First-principles data

Calculations on Pt(i) in cubic MgO (Fm-3m, #225) (lowest-energy structure on the migration pathway) with r2SCAN meta-GGA (remark: not checked against measurements) yield a lowest principal value of the elastic dipole (positive if it expands the crystal) (charge 0) of 29.2 eV, a middle principal value of the elastic dipole (positive if it expands the crystal) (charge 0) of 36.2 eV and a highest principal value of the elastic dipole (positive if it expands the crystal) (charge 0) of 48.2 eV.
With r2SCAN meta-GGA, we obtain for F on O's site next to F on O's site in Si2N2O (Cmc21) (in its lowest form at each charge) (remark: not checked against measurements) a lowest principal value of the elastic dipole (positive if it expands the crystal) (charge 0) of -14.4 eV, a middle principal value of the elastic dipole (positive if it expands the crystal) (charge 0) of -0.8 eV and a highest principal value of the elastic dipole (positive if it expands the crystal) (charge 0) of 1.7 eV.
Calculations on Pd(Ga) in cubic GaAs (ground-state structure at each charge state q) with r2SCAN meta-GGA (remark: the spin is unsure) yield a lowest principal value of the elastic dipole (positive if it expands the crystal) (charge +1, Fermi level at the valence band top) of -3.0 eV, a middle principal value of the elastic dipole (positive if it expands the crystal) (charge +1, Fermi level at the valence band top) of 1.8 eV and a highest principal value of the elastic dipole (positive if it expands the crystal) (charge +1, Fermi level at the valence band top) of 1.8 eV.
With r2SCAN meta-GGA, we obtain for interstitial Pd in rutile GeO2 (P42/mnm) (in the lowest form on its migration path) (remark: not checked against measurements) a lowest principal value of the elastic dipole (positive if it expands the crystal) (charge +2, Fermi level at the valence band top) of 17.1 eV, a middle principal value of the elastic dipole (positive if it expands the crystal) (charge +2, Fermi level at the valence band top) of 27.9 eV and a highest principal value of the elastic dipole (positive if it expands the crystal) (charge +2, Fermi level at the valence band top) of 44.5 eV.
With HSE06 hybrid DFT, we obtain for Mg(Al)-Ca(Al) in wurtzite AlN (P63mc, #186) (ground-state structure at each charge state q) (remark: not checked against measurements) a lowest principal value of the elastic dipole (positive if it expands the crystal) (charge -1, Fermi level at the valence band top) of 11.1 eV, a middle principal value of the elastic dipole (positive if it expands the crystal) (charge -1, Fermi level at the valence band top) of 29.0 eV and a highest principal value of the elastic dipole (positive if it expands the crystal) (charge -1, Fermi level at the valence band top) of 29.2 eV.
With r2SCAN meta-GGA, we obtain for O on P's site next to Zn on Ga's site in zinc-blende GaP (F-43m) (in its lowest form at each charge) (remark: not checked against measurements) a lowest principal value of the elastic dipole (positive if it expands the crystal) (charge 0) of -9.4 eV, a middle principal value of the elastic dipole (positive if it expands the crystal) (charge 0) of -9.4 eV and a highest principal value of the elastic dipole (positive if it expands the crystal) (charge 0) of -1.9 eV.
With HSE06 hybrid DFT, we obtain for Mg(Ga)-Be(Ga) in monoclinic Ga2O3 (ground-state structure at each charge state q) (remark: the supercell may bias an open shell's anisotropy; not checked against measurements) a lowest principal value of the elastic dipole (positive if it expands the crystal) (charge -1, Fermi level at the valence band top) of -7.6 eV, a middle principal value of the elastic dipole (positive if it expands the crystal) (charge -1, Fermi level at the valence band top) of -3.6 eV and a highest principal value of the elastic dipole (positive if it expands the crystal) (charge -1, Fermi level at the valence band top) of -0.7 eV.
Calculations on Zr(Sc)-Mg(Sc) in cubic Sc2O3 (ground-state structure at each charge state q) with HSE06 hybrid DFT (remark: the pair may not be bound; not checked against measurements) yield a lowest principal value of the elastic dipole (positive if it expands the crystal) (charge -2, Fermi level at the valence band top) of 4.4 eV, a middle principal value of the elastic dipole (positive if it expands the crystal) (charge -2, Fermi level at the valence band top) of 7.0 eV and a highest principal value of the elastic dipole (positive if it expands the crystal) (charge -2, Fermi level at the valence band top) of 8.2 eV.
Calculations on v(O)-W(Hf) in HfZrO4 (Pc, #7) (alloy with ordered site occupancies, energetically preferred defect structure taken separately for each charge) with DD-r2SCAN (remark: the spin is unsure; not checked against measurements) yield a lowest principal value of the elastic dipole (positive if it expands the crystal) (charge +2, Fermi level at the valence band top) of -13.3 eV, a middle principal value of the elastic dipole (positive if it expands the crystal) (charge +2, Fermi level at the valence band top) of -9.7 eV and a highest principal value of the elastic dipole (positive if it expands the crystal) (charge +2, Fermi level at the valence band top) of 0.5 eV.
With r2SCAN meta-GGA, we obtain for F(i)-Al(Si) in quartz (SiO2) (P3221, #154) (ground-state structure at each charge state q) (remark: the supercell may bias an open shell's anisotropy; not checked against measurements) a lowest principal value of the elastic dipole (positive if it expands the crystal) (charge -1, Fermi level at the valence band top) of 4.4 eV, a middle principal value of the elastic dipole (positive if it expands the crystal) (charge -1, Fermi level at the valence band top) of 8.3 eV and a highest principal value of the elastic dipole (positive if it expands the crystal) (charge -1, Fermi level at the valence band top) of 11.3 eV.
With HSE06 hybrid DFT, we obtain for interstitial Ca in ZrSiO4 (I41/amd) (in the lowest form on its migration path) (remark: not checked against measurements) a lowest principal value of the elastic dipole (positive if it expands the crystal) (charge +2, Fermi level at the valence band top) of 10.0 eV, a middle principal value of the elastic dipole (positive if it expands the crystal) (charge +2, Fermi level at the valence band top) of 24.7 eV and a highest principal value of the elastic dipole (positive if it expands the crystal) (charge +2, Fermi level at the valence band top) of 30.4 eV.
With DD-r2SCAN, we obtain for Li(i)-Si(Hf) in monoclinic HfO2 (P21/c, #14) (ground-state structure at each charge state q) (remark: not checked against measurements) a lowest principal value of the elastic dipole (positive if it expands the crystal) (charge -1, Fermi level at the valence band top) of 7.7 eV, a middle principal value of the elastic dipole (positive if it expands the crystal) (charge -1, Fermi level at the valence band top) of 10.5 eV and a highest principal value of the elastic dipole (positive if it expands the crystal) (charge -1, Fermi level at the valence band top) of 23.2 eV.
Calculations on Y on Hf's site next to interstitial H in HfSiO4 (I41/amd) (in its lowest form at each charge) with r2SCAN meta-GGA (remark: not checked against measurements) yield a lowest principal value of the elastic dipole (positive if it expands the crystal) (charge 0) of 11.9 eV, a middle principal value of the elastic dipole (positive if it expands the crystal) (charge 0) of 14.6 eV and a highest principal value of the elastic dipole (positive if it expands the crystal) (charge 0) of 16.8 eV.
Calculations on Mg(Ga)-Fe(Ga) in α-GaN (ground-state structure at each charge state q) with HSE06 hybrid DFT (remark: not checked against measurements) yield a lowest principal value of the elastic dipole (positive if it expands the crystal) (charge -1, Fermi level at the valence band top) of 4.7 eV, a middle principal value of the elastic dipole (positive if it expands the crystal) (charge -1, Fermi level at the valence band top) of 4.8 eV and a highest principal value of the elastic dipole (positive if it expands the crystal) (charge -1, Fermi level at the valence band top) of 5.1 eV.
With HSE06 hybrid DFT, we obtain for v(N)-Si(B) in cubic BN (F-43m, #216) (ground-state structure at each charge state q) (remark: not checked against measurements) a lowest principal value of the elastic dipole (positive if it expands the crystal) (charge +2, Fermi level at the valence band top) of 3.0 eV, a middle principal value of the elastic dipole (positive if it expands the crystal) (charge +2, Fermi level at the valence band top) of 17.4 eV and a highest principal value of the elastic dipole (positive if it expands the crystal) (charge +2, Fermi level at the valence band top) of 17.4 eV.
Calculations on Ag(In) in cubic In2O3 (ground-state structure at each charge state q) with HSE06 hybrid DFT (remark: the supercell may bias an open shell's anisotropy; not checked against measurements) yield a lowest principal value of the elastic dipole (positive if it expands the crystal) (charge -1, Fermi level at the valence band top) of 2.3 eV, a middle principal value of the elastic dipole (positive if it expands the crystal) (charge -1, Fermi level at the valence band top) of 5.2 eV and a highest principal value of the elastic dipole (positive if it expands the crystal) (charge -1, Fermi level at the valence band top) of 5.6 eV.
With HSE06 hybrid DFT, we obtain for interstitial Pt in rutile SnO2 (P42/mnm) (in the lowest form on its migration path) (remark: not checked against measurements) a lowest principal value of the elastic dipole (positive if it expands the crystal) (charge +2, Fermi level at the valence band top) of 7.8 eV, a middle principal value of the elastic dipole (positive if it expands the crystal) (charge +2, Fermi level at the valence band top) of 19.1 eV and a highest principal value of the elastic dipole (positive if it expands the crystal) (charge +2, Fermi level at the valence band top) of 28.4 eV.
With r2SCAN meta-GGA, we obtain for F(i)-Ti(Si) in 4H-SiC (ground-state structure at each charge state q) (remark: not checked against measurements) a lowest principal value of the elastic dipole (positive if it expands the crystal) (charge -1, Fermi level at the valence band top) of 18.2 eV, a middle principal value of the elastic dipole (positive if it expands the crystal) (charge -1, Fermi level at the valence band top) of 19.5 eV and a highest principal value of the elastic dipole (positive if it expands the crystal) (charge -1, Fermi level at the valence band top) of 22.5 eV.
Calculations on v(Zn)-Ga(Zn) in zincblende ZnS (lowest-energy structure on the migration pathway) with HSE06 hybrid DFT (remark: not checked against measurements) yield a lowest principal value of the elastic dipole (positive if it expands the crystal) (charge -1, Fermi level at the valence band top) of -3.9 eV, a middle principal value of the elastic dipole (positive if it expands the crystal) (charge -1, Fermi level at the valence band top) of -3.8 eV and a highest principal value of the elastic dipole (positive if it expands the crystal) (charge -1, Fermi level at the valence band top) of -3.2 eV.
With DD-r2SCAN, we obtain for v(In)-Sn(In) in CuAu-I ordered InGaAs2 (alloy with ordered site occupancies, energetically preferred defect structure taken separately for each charge) (remark: the spin is unsure; not checked against measurements) a lowest principal value of the elastic dipole (positive if it expands the crystal) (charge 0) of -12.7 eV, a middle principal value of the elastic dipole (positive if it expands the crystal) (charge 0) of -8.9 eV and a highest principal value of the elastic dipole (positive if it expands the crystal) (charge 0) of -4.8 eV.
Calculations on S(O)-N(O) in wurtzite ZnO (ground-state structure at each charge state q) with HSE06 hybrid DFT (remark: not checked against measurements) yield a lowest principal value of the elastic dipole (positive if it expands the crystal) (charge -1, Fermi level at the valence band top) of 11.1 eV, a middle principal value of the elastic dipole (positive if it expands the crystal) (charge -1, Fermi level at the valence band top) of 12.1 eV and a highest principal value of the elastic dipole (positive if it expands the crystal) (charge -1, Fermi level at the valence band top) of 12.3 eV.
Calculations on v(Al)-Sn(Al) in zincblende AlAs (lowest-energy structure on the migration pathway) with r2SCAN meta-GGA (remark: a rival form or path lies close; not checked against measurements) yield a lowest principal value of the elastic dipole (positive if it expands the crystal) (charge -2, Fermi level at the valence band top) of -1.6 eV, a middle principal value of the elastic dipole (positive if it expands the crystal) (charge -2, Fermi level at the valence band top) of -0.7 eV and a highest principal value of the elastic dipole (positive if it expands the crystal) (charge -2, Fermi level at the valence band top) of -0.2 eV.
With DD-r2SCAN, we obtain for Hf(Al)-Hf(Al) in alpha-Al2O3 (R-3c, #167) (ground-state structure at each charge state q) (remark: the supercell may bias an open shell's anisotropy; not checked against measurements) a lowest principal value of the elastic dipole (positive if it expands the crystal) (charge -1, Fermi level at the valence band top) of 32.2 eV, a middle principal value of the elastic dipole (positive if it expands the crystal) (charge -1, Fermi level at the valence band top) of 43.3 eV and a highest principal value of the elastic dipole (positive if it expands the crystal) (charge -1, Fermi level at the valence band top) of 56.2 eV.
Calculations on Na(i)-Au(Si) in diamond cubic Si (ground-state structure at each charge state q) with r2SCAN meta-GGA yield a lowest principal value of the elastic dipole (positive if it expands the crystal) (charge -1, Fermi level at the valence band top) of 5.0 eV, a middle principal value of the elastic dipole (positive if it expands the crystal) (charge -1, Fermi level at the valence band top) of 12.6 eV and a highest principal value of the elastic dipole (positive if it expands the crystal) (charge -1, Fermi level at the valence band top) of 13.8 eV.
With r2SCAN meta-GGA, we obtain for Si(Y)-Al(Y) in cubic Y2O3 (ground-state structure at each charge state q) (remark: not checked against measurements) a lowest principal value of the elastic dipole (positive if it expands the crystal) (charge +1, Fermi level at the valence band top) of -30.7 eV, a middle principal value of the elastic dipole (positive if it expands the crystal) (charge +1, Fermi level at the valence band top) of -26.5 eV and a highest principal value of the elastic dipole (positive if it expands the crystal) (charge +1, Fermi level at the valence band top) of -15.2 eV.